Compound & Space group & System & Theory & Remark & Result \\
\hline
ordered Zr$_{3}$In$_{0.75}$Ga$_{0.25}$ & P4/mmm & - & DFT (PBEsol) & - & DOS near E$_{F}$ (about ±0.4 eV) 0.918 states/eV per atom \\
Mo$_{3}$S$_{3}$SeTe$_{2}$ & Cm & 2D sheet, 1L nanosheet & vdW-DF3-opt1 & - & calculated smallest valence-to-conduction band gap at the same k-point 1.506 eV \\
Ag2ZnGeSe4 & I-4 & As substituting for Se, 1 in 16 & HSE06 hybrid DFT & - & substitution energy E$_{sub}$ 1.57 eV \\
MnNiSe$_{2}$O$_{8}$ & P$\bar{3}$m1 & neutral manganese on the selenium site ($\mathrm{Mn_{Se}}$), supercell size: 36 atoms, reference: pure elements & AM05 & not the ground state; doubtful: it includes the strain energy of another functional's geometry & formation energy -2.82 eV \\
La$_{2}$SnSe$_{5}$ & Pbam & - & r2SCAN-L & - & DOS near E$_{F}$ (about ±0.4 eV) 0.151 states/eV per atom \\
NbW$_{3}$Al$_{2}$N$_{6}$ & P1 & neutral interstitial carbon ($\mathrm{C_{i}}$), supercell of 36 atoms & r2SCAN+SOC & - & DOS near E$_{F}$ (about ±0.4 eV) 0.260 states/eV per atom \\
Ca$_{3}$AgIn$_{2}$ (110) & P4/mmm & 7.8 Å slab & HSE06 hybrid DFT & doubtful: it includes the strain energy of another functional's geometry & specific surface energy 0.64 J m⁻² \\
Ca$_{2}$IrCuN & P4/mmm & ruthenium-for-iridium substitution ($\mathrm{Ru_{Ir}}$), 1 out of 6 & r2SCAN+SOC & - & DOS near E$_{F}$ (about ±0.4 eV) 0.364 states/eV per atom \\
InGaTe$_{3}$ (010) & P2$_{1}$/c & 8.1 Å slab & MS2 & - & ionization potential (IP) 5.53 eV \\
ZrBrCl & R3m & 2D sheet, 1L nanosheet & DFT-LDA & - & average electron effective mass 0.85 m₀ \\
Ta$_{3}$NbCo$_{2}$Si$_{4}$ & C2 & - & DFT (PBEsol) & doubtful: it relaxed to a cell whose proportions differ from the given one's by over 8% & polycrystalline longitudinal elastic wave velocity v$_{l}$ 6.353 km/s; isotropic aggregate V$_{S}$ 3.671 km/s; Debye temperature from elastic constants 506.3 K \\
Rh5NiAl4 & P4/mmm & neutral Rh vacancy (site 1 of 3), 40-atom cell, from the pure elements & SevenNet-l3i5 (machine-learned potential) & - & formation energy 1.88 eV \\
ScCuAlSn & Pmmm & - & r2SCAN meta-GGA & - & a 4.099 Å; lattice constant b 4.150 Å; c lattice constant 4.175 Å; mass per unit volume 5.943 g/cm3; average nearest-neighbor distance 2.917 Å; average distance from Sn to its 12 nearest neighbors 2.929 Å \\
Zr$_{3}$Zn$_{3}$N & Fd$\bar{3}$m & - & OFR2 & doubtful: it includes the strain energy of another functional's geometry & formation energy per atom -0.85 eV per atom \\
Hf4InGaN2 & P-6m2 & (11-20) surface, 4.8 Å film & optB88-vdW & - & DOS near E$_{F}$ (about ±0.2 eV) 0.594 states/eV per atom \\
TaN (110) & I4$_{1}$md & 17.4 Å slab & HISS+SOC & doubtful: it includes the strain energy of another functional's geometry & specific surface energy 3.50 J m⁻² \\
MgV2O4 & I41/amd & Li substituting for V, 1 in 8 & r2SCAN meta-GGA & - & DOS near E$_{F}$ (about ±0.4 eV) 0.316 states/eV per atom; net spin magnetic moment per cell 0.079 Bohr magnetons; largest single-site spin moment (m$_{max}$) 1.600 Bohr magnetons \\
In$_{6}$GaAlN$_{8}$ & Pm & neutral nitrogen-site vacancy ($\mathrm{V_{N}}$) (site 6 of 8), supercell of 32 atoms & HSE06 hybrid DFT & doubtful: the moment doesn't fit the electron count, so bands are partly filled on this k-mesh & calculated largest energy gap near the Fermi level 1.471 eV; calculated occupied-unoccupied gap 0.000 eV; net spin magnetic moment per cell 0.750 Bohr magnetons; largest single-site spin moment (m$_{max}$) 0.092 Bohr magnetons \\
LiFeC$_{2}$O$_{6}$ & R$\bar{3}$ & sulfur-for-oxygen substitution ($\mathrm{S_{O}}$), 1 out of 24 & r2SCAN meta-GGA & not the ground state & a 4.690 Å; c lattice constant 15.33 Å; mean shortest interatomic distance from the doping site 1.712 Å; relative change in volume per atom 5.447 % \\
CaTl$_{2}$O$_{4}$ & Cmcm & magnesium-for-calcium substitution ($\mathrm{Mg_{Ca}}$), 1 out of 6 & mBEEF & doubtful: it includes the strain energy of another functional's geometry & substitution energy E$_{sub}$ 1.97 eV \\
Yb7Au3 & P63mc & neutral Yb vacancy (site 3 of 3), 40-atom cell, Au-rich & DFT (PBEsol) & - & formation energy 0.61 eV \\
Ti2In & P63/mmc & (11-20) surface, 7.0 Å film & DFT-LDA & - & calculated band gap 0.00 eV \\
LaPt$_{2}$ZnSi (100) & P4/nmm & 4.2 Å slab & HSE06 hybrid DFT & - & work function 3.63 eV \\
CaNiGe & P4/nmm & (100) surface, 6.2 Å film & r2SCAN meta-GGA & - & average nearest-neighbor distance 2.523 Å; extent of the slab's atomic coordinates along the surface normal 4.561 Å; minimum atomic pair distance r$_{min}$ 2.310 Å \\
CuGaOS & P21/c & (110) surface, 8.9 Å film & HSE06 hybrid DFT & - & average nearest-neighbor distance 2.017 Å; extent of the slab's atomic coordinates along the surface normal 8.113 Å; minimum atomic pair distance r$_{min}$ 1.756 Å \\
ordered PtS$_{0.2}$Se$_{1.8}$ & P3m1 & - & GAM & - & DOS near E$_{F}$ (about ±0.4 eV) 0.247 states/eV per atom \\
BaIrRhSi$_{2}$ (100) & I$\bar{4}$m2 & 6.1 Å slab & BEEF-vdW & - & work function 3.67 eV \\
YNi$_{5}$B$_{2}$ & Immm & - & r2SCAN meta-GGA & - & a 3.449 Å; lattice constant b 6.103 Å; c lattice constant 8.371 Å \\
La$_{4}$Fe$_{4}$Si$_{5}$Ge$_{3}$ & Cm & - & HSE06 hybrid DFT & - & DOS near E$_{F}$ (about ±0.4 eV) 0.360 states/eV per atom \\
AgCu$_{8}$ (0001) & R$\bar{3}$ & 6.3 Å slab & HSE06 hybrid DFT & - & DOS near E$_{F}$ (about ±0.2 eV) 0.228 states/eV per atom \\
tetragonal SrHfO$_{3}$ & - & rubidium-for-strontium substitution ($\mathrm{Rb_{Sr}}$), 1 out of 8 & DFT-LDA & doubtful & net spin magnetic moment per cell 0.024 Bohr magnetons; largest single-site spin moment (m$_{max}$) 0.002 Bohr magnetons \\
LiUO3 & R3c & - & DFT (PBEsol) & - & a 5.412 Å; c lattice constant 14.88 Å \\